HfZrO$_{4}$ in Pc, Rh$_{\mathrm{Hf}}$ center, polar orthorhombic phase, Hf and Zr in alternate (001) planes, charge +1, spin 1, about C1 symmetry, nucleus: Zr with 7 O at 2.03 to 2.33 Å, 3.4 Å from the atom with the most spin / DD-PBE0 on HSE06 geometries (remark: not checked against measurements; the sign means little, as η is near 1) / quadrupole interaction constant eQV_zz/h for zirconium-91 -26.1 MHz
monoclinic ZrO2 in P21/c, Al on Zr's site next to a vacancy of O, charge 0, spin 1/2, on the O site with 3 Zr at a mean 2.09 Å, about C1 symmetry, nucleus: Zr with 6 O at 2.04 to 2.26 Å, with the most spin / r²SCAN on HSE06 geometries (remark: not checked against measurements) / quadrupole interaction constant eQV_zz/h for zirconium-91 -51.3 MHz